{"compound": "La3AsN2", "space_group": "Pmmn", "method": "the study of doping limits (r²SCAN, against HSE06's band edges)", "lowest Fermi level attainable by p-type doping, referenced to the VBM [eV]": 0.09}
{"compound": "Cd2SeS", "space_group": "No. 122", "method": "the study of doping limits (r²SCAN+rVV10, against HSE06's band edges)", "lowest Fermi level attainable by p-type doping, referenced to the VBM [eV]": -0.13, "n-type doping limit below the CBM [eV]": -0.87}
{"compound": "BaMg2P2", "space_group": "P-3m1", "method": "the study of doping limits (r²SCAN+rVV10, against HSE06's band edges)", "lowest Fermi level attainable by p-type doping, referenced to the VBM [eV]": 0.20, "n-type doping limit below the CBM [eV]": -0.886}
{"compound": "yttrium oxycyanamide (Y2O2(CN2))", "space_group": "No. 164", "method": "the study of doping limits (r²SCAN, against HSE06's band edges)", "lowest Fermi level attainable by p-type doping, referenced to the VBM [eV]": 2.11}
{"compound": "Mg2GaSbO6", "space_group": "No. 146", "method": "the study of doping limits (r²SCAN, against HSE06's band edges)", "lowest Fermi level attainable by p-type doping, referenced to the VBM [eV]": 2.15, "n-type doping limit below the CBM [eV]": 1.49}
{"compound": "SnSb4Te7", "space_group": "No. 164", "method": "the study of doping limits (r²SCAN+rVV10, against HSE06's band edges)", "lowest Fermi level attainable by p-type doping, referenced to the VBM [eV]": -0.24, "n-type doping limit below the CBM [eV]": 0.39}
{"compound": "CuMg2GaSe4", "space_group": "I-4", "method": "the study of doping limits (r²SCAN, against HSE06's band edges)", "lowest Fermi level attainable by p-type doping, referenced to the VBM [eV]": 0.56, "n-type doping limit below the CBM [eV]": 0.54, "lower of the n-type and p-type doping limits [eV]": 0.54}
{"compound": "ZrSnS3", "space_group": "No. 62", "method": "the study of doping limits (r²SCAN+rVV10, against HSE06's band edges)", "lowest Fermi level attainable by p-type doping, referenced to the VBM [eV]": 0.14, "n-type doping limit below the CBM [eV]": -0.20, "lower of the n-type and p-type doping limits [eV]": -0.20}
{"compound": "indium monotelluride (InTe)", "space_group": "No. 194", "method": "the study of doping limits (r²SCAN+rVV10, against HSE06's band edges)", "lowest Fermi level attainable by p-type doping, referenced to the VBM [eV]": -0.62}
{"compound": "lithium indium oxide (LiInO2)", "space_group": "No. 166", "method": "the study of doping limits (r²SCAN+rVV10, against HSE06's band edges)", "lowest Fermi level attainable by p-type doping, referenced to the VBM [eV]": 1.76}
{"compound": "orthorhombic MgB12C2", "method": "the study of doping limits (r²SCAN, against HSE06's band edges)", "lowest Fermi level attainable by p-type doping, referenced to the VBM [eV]": -0.01, "n-type doping limit below the CBM [eV]": 0.59}
{"compound": "CdGa4As4S", "space_group": "No. 160", "method": "the study of doping limits (r²SCAN, against HSE06's band edges)", "lowest Fermi level attainable by p-type doping, referenced to the VBM [eV]": -0.23, "n-type doping limit below the CBM [eV]": -0.18, "lower of the n-type and p-type doping limits [eV]": -0.23}
{"compound": "KLiTe2", "space_group": "No. 62", "method": "the study of doping limits (r²SCAN+rVV10, against HSE06's band edges)", "lowest Fermi level attainable by p-type doping, referenced to the VBM [eV]": -0.31}
{"compound": "Cd2GeSiP4", "space_group": "I-4", "method": "the study of doping limits (r²SCAN+rVV10, against HSE06's band edges)", "lowest Fermi level attainable by p-type doping, referenced to the VBM [eV]": 0.02, "n-type doping limit below the CBM [eV]": 0.26, "lower of the n-type and p-type doping limits [eV]": 0.02}
{"compound": "Ba2LaBiO6", "space_group": "P21/c", "method": "the study of doping limits (r²SCAN, against HSE06's band edges)", "lowest Fermi level attainable by p-type doping, referenced to the VBM [eV]": 1.18, "n-type doping limit below the CBM [eV]": 0.30}
{"compound": "Ag2MgSnS4", "space_group": "I-42m", "method": "the study of doping limits (r²SCAN+rVV10, against HSE06's band edges)", "lowest Fermi level attainable by p-type doping, referenced to the VBM [eV]": 0.29, "n-type doping limit below the CBM [eV]": 0.52}